Computed values

Calculations on CuGe2P3 [Imm2] with r2SCAN meta-GGA yield a density of states within about 0.2 eV of the Fermi level of 0.046 states/eV per atom. Calculations on GaB3Sb2As2 [Cm] (-2% uniaxial strain along [010]) with PET-OMAD-S (machine-learned potential) yield a lowest optical phonon at the zone centre (negative if imaginary) of 61.93 cm⁻¹. With r2SCAN+SOC, we obtain for K4AuCl3 [Pm-3m] a volume of 33 Å³ per atom. With DFT (PBEsol), we obtain for AlSiP [R3m] a volume of 20 Å³ per atom. With vdW-DF3-opt1, we obtain for Ge4S7Te [Pm] (on the lattice of Hf4S7Te) a density of states within about 0.4 eV of the Fermi level of 0.245 states/eV per atom. Calculations on BaVSbO6 [P312] with DFT (PBEsol) yield a mean electronic relative permittivity of 4.780 and a long-wavelength refractive index (mean over directions) of 2.186. Calculations on Cd2HgZnS4 [P-4m2] with Stillinger-Weber (force field) yield a shear modulus (Hill average) of 32.09 GPa, a Young's modulus (Hill average) of 83.32 GPa, an elastic constant C11 of 123.1 GPa, an elastic constant C12 of 37.13 GPa, an elastic constant C13 of 49.37 GPa and an elastic constant C33 of 102.6 GPa. With HISS, we obtain for ZrTiGe [I4/mmm] a computed band gap of 0.0 eV.